Calculated properties

- ZnAu6Sc (space group C2/m, no. 12), ordered, space group P4/mmm: HSE06 density of states within about 0.4 eV of the Fermi level 0.364 states/eV per atom
- Cd2AlAg3Ba3Ge6 (space group F222, no. 22): PBEsol density of states within about 0.4 eV of the Fermi level 0.270 states/eV per atom
- Co6Nb4Ta3 (space group R-3m, no. 166), +0.75% (0001) biaxial strain: r²SCAN density of states within about 0.4 eV of the Fermi level 0.973 states/eV per atom, energy relative to the unstrained cell 1.727 meV/atom, mean in-plane stress, positive in tension 2.936 GPa
- InAu2Sb (space group P21/m, no. 11), P21/m configuration, 60% heteroatomic pairs: r²SCAN density of states within about 0.4 eV of the Fermi level 0.400 states/eV per atom
- Cd7S5SeTe (space group R3m, no. 160): PBEsol density of states within about 0.4 eV of the Fermi level 0.136 states/eV per atom
- SnCo7FeTa3 (space group R3m, no. 160), pressure: 6 GPa: SCAN+rVV10 density of states within about 0.4 eV of the Fermi level 1.008 states/eV per atom, spin polarisation near the Fermi level -17.55 %, largest spin moment on one atom 2.030 μB
- ZnAu2MgBa (space group C2, no. 5): optB88-vdW density of states within about 0.4 eV of the Fermi level 0.450 states/eV per atom
- Re7MnB8 (space group Cm, no. 8), fixed MnFe7B8 cell: r²SCAN density of states within about 0.4 eV of the Fermi level 0.403 states/eV per atom